Calculated properties

Compound; Symmetry; Functional; Result
Cs4Pd(PO4)2; P-1; r²SCAN; "oxygen 2p occupation number per atom 5.1; band center ε_2p − E_VBM of occupied O states -3.06 eV"
C6H4F2; P2_1/c; r2SCAN+rVV10; "carbon 2p occupation number per atom 2.7; band center ε_2p − E_VBM of occupied C states -4.44 eV; hydrogen 1s occupation number per atom 0.7; band center ε_1s − E_VBM of occupied H states -5.33 eV; fluorine 2p occupation number per atom 5.3; band center ε_2p − E_VBM of occupied F states -5.64 eV"
intermetallic LaY2Sn; P4/mmm; r²SCAN; "tin 5s occupation number per atom 1.3; centre of gravity of the occupied Sn 5s states with respect to the Fermi energy -7.46 eV; tin 5p occupation number per atom 3.1; centre of gravity of the occupied Sn 5p states with respect to the Fermi energy -2.24 eV"
intermetallic BaPd4Ga8; I4/mmm; r²SCAN; "barium 5p occupation number per atom 5.9; centre of gravity of the occupied Ba 5p states with respect to the Fermi energy -13.25 eV; palladium 4d occupation number per atom 9.3; centre of gravity of the occupied Pd 4d states with respect to the Fermi energy -3.54 eV; gallium 4s occupation number per atom 1.1; centre of gravity of the occupied Ga 4s states with respect to the Fermi energy -6.37 eV"
intermetallic Ti2Fe4Al3; P-3m1; r²SCAN; "titanium 3d occupation number per atom 2.9; centre of gravity of the occupied Ti 3d states with respect to the Fermi energy -2.17 eV; iron 3d occupation number per atom 7.0; centre of gravity of the occupied Fe 3d states with respect to the Fermi energy -1.76 eV; aluminum 3p occupation number per atom 2.5; centre of gravity of the occupied Al 3p states with respect to the Fermi energy -3.55 eV"
intermetallic Au4In2SnBi; Fmmm; r²SCAN; "gold 5d occupation number per atom 9.6; centre of gravity of the occupied Au 5d states with respect to the Fermi energy -4.71 eV; indium 5s occupation number per atom 1.5; centre of gravity of the occupied In 5s states with respect to the Fermi energy -4.98 eV; indium 5p occupation number per atom 1.8; centre of gravity of the occupied In 5p states with respect to the Fermi energy -3.62 eV"
La6As3TeS2; C2/m; r2SCAN+rVV10; "lanthanum 5d occupation number per atom 2.0; lanthanum 4f occupation number per atom 0.2; centre of gravity of the occupied La 4f states with respect to the Fermi energy -2.32 eV; arsenic 4s occupation number per atom 1.5; centre of gravity of the occupied As 4s states with respect to the Fermi energy -10.54 eV; arsenic 4p occupation number per atom 3.7"
intermetallic V5Zn; Cmmm; r²SCAN; "vanadium 3d occupation number per atom 4.0; centre of gravity of the occupied V 3d states with respect to the Fermi energy -1.38 eV; zinc 3d occupation number per atom 9.9; centre of gravity of the occupied Zn 3d states with respect to the Fermi energy -7.55 eV"
intermetallic Sc4Ru2RhSn; R-3m; r²SCAN; "tin 5s occupation number per atom 1.3; centre of gravity of the occupied Sn 5s states with respect to the Fermi energy -8.29 eV; tin 5p occupation number per atom 3.1; centre of gravity of the occupied Sn 5p states with respect to the Fermi energy -3.07 eV"
AcTiO2N; P21; r²SCAN; "oxygen 2p occupation number per atom 4.8; band center ε_2p − E_VBM of occupied O states -3.42 eV; nitrogen 2p occupation number per atom 4.0; band center ε_2p − E_VBM of occupied N states -2.04 eV"
KAg2MoCl8; P-1; r2SCAN+U+rVV10; "potassium 3p occupation number per atom 6.0; centre of gravity of the occupied K 3p states with respect to the Fermi energy -12.53 eV; silver 4d occupation number per atom 9.7; centre of gravity of the occupied Ag 4d states with respect to the Fermi energy -2.49 eV; molybdenum 4d occupation number per atom 4.4; chlorine 3p occupation number per atom 5.4"
chromium carbide (Cr2C); R-3m; r²SCAN; "chromium 3d occupation number per atom 4.9; band center ε_3d − E_VBM of occupied Cr states -2.49 eV; carbon 2p occupation number per atom 3.4; band center ε_2p − E_VBM of occupied C states -4.57 eV"
Ra2Cr2Ti4O13; C2/m; r2SCAN+U; "chromium 3d occupation number per atom 4.1; band center ε_3d − E_VBM of occupied Cr states -2.19 eV; titanium 3d occupation number per atom 2.0; band center ε_3d − E_VBM of occupied Ti states -3.68 eV; oxygen 2p occupation number per atom 5.0; band center ε_2p − E_VBM of occupied O states -3.04 eV"
NiCm6Si2S14; P3; r²SCAN; "sulfur 3p occupation number per atom 4.6; band center ε_3p − E_VBM of occupied S states -2.43 eV"
intermetallic HoCoGa5; P4/mmm; r²SCAN; "gallium 4p occupation number per atom 2.0; centre of gravity of the occupied Ga 4p states with respect to the Fermi energy -3.75 eV"
URh2B2C; I4/mmm; r²SCAN; "boron 2p occupation number per atom 2.4; centre of gravity of the occupied B 2p states with respect to the Fermi energy -4.78 eV; carbon 2p occupation number per atom 3.2; centre of gravity of the occupied C 2p states with respect to the Fermi energy -4.65 eV"
ZnCrAsO6; P4_2nm; r2SCAN+U; "arsenic 4p occupation number per atom 1.1; band center ε_4p − E_VBM of occupied As states -6.38 eV; oxygen 2p occupation number per atom 4.9; band center ε_2p − E_VBM of occupied O states -3.52 eV"
rubidium potassium sodium iodide (RbK2NaI4); P2/m; r2SCAN+rVV10; "rubidium 4p occupation number per atom 6.0; band center ε_4p − E_VBM of occupied Rb states -9.27 eV; potassium 3p occupation number per atom 6.0; band center ε_3p − E_VBM of occupied K states -12.35 eV; iodine 5p occupation number per atom 5.7; band center ε_5p − E_VBM of occupied I states -0.62 eV"
ZrNb3B4; Pmm2; r²SCAN; "zirconium 4d occupation number per atom 3.0; centre of gravity of the occupied Zr 4d states with respect to the Fermi energy -2.27 eV; niobium 4d occupation number per atom 4.1; centre of gravity of the occupied Nb 4d states with respect to the Fermi energy -2.56 eV; boron 2p occupation number per atom 2.5; centre of gravity of the occupied B 2p states with respect to the Fermi energy -3.74 eV"
lanthanum nickel hafnium sulfide (La2NiHfS5); Cmc2_1; r²SCAN; "sulfur 3p occupation number per atom 4.6; centre of gravity of the occupied S 3p states with respect to the Fermi energy -4.12 eV"
CrMo2Se2S4; R3m; r2SCAN+rVV10; "sulfur 3p occupation number per atom 4.3; band center ε_3p − E_VBM of occupied S states -3.89 eV"
thallium plutonium tin sulfide (Tl2PuSnS4); P2/m; r2SCAN+rVV10; "tin 5s occupation number per atom 1.8; centre of gravity of the occupied Sn 5s states with respect to the Fermi energy -5.37 eV; tin 5p occupation number per atom 1.6; sulfur 3p occupation number per atom 4.5; centre of gravity of the occupied S 3p states with respect to the Fermi energy -3.02 eV"
Au2Zn3; Cmcm; r²SCAN; "gold 5d occupation number per atom 9.8; centre of gravity of the occupied Au 5d states with respect to the Fermi energy -5.22 eV; zinc 3d occupation number per atom 10; centre of gravity of the occupied Zn 3d states with respect to the Fermi energy -7.89 eV"
RbNaBiF6; P-31c; r²SCAN; "rubidium 4p occupation number per atom 6.0; band center ε_4p − E_VBM of occupied Rb states -8.42 eV; bismuth 6s occupation number per atom 1.5; band center ε_6s − E_VBM of occupied Bi states -8.15 eV; bismuth 6p occupation number per atom 0.9; band center ε_6p − E_VBM of occupied Bi states -4.82 eV"